Computed values

Q: What does PBEsol give for BCHfTi (space group Pc) ((2,2) superlattice)?
A: The DOS near E_F (about ±0.4 eV) is 0.311 states/eV per atom.

Q: What does PBE+D3(BJ) give for MoNbS₂Se₂ (space group P-6m2) ((2,2) superlattice) (remark: doubtful)?
A: The DOS near E_F (about ±0.4 eV) is 0.425 states/eV per atom.

Q: What does PW91 give for Fe₂Pd (space group I4/mmm)?
A: The DOS near E_F (about ±0.4 eV) is 0.914 states/eV per atom, the spin polarization ratio near the Fermi energy is -61.25 % and the maximum spin magnetic moment on a single atom is 2.806 Bohr magnetons.

Q: What does r2SCAN give for C₂N₂NbTaZr₂ (space group Pc) ((2,2) superlattice)?
A: The DOS near E_F (about ±0.4 eV) is 0.297 states/eV per atom.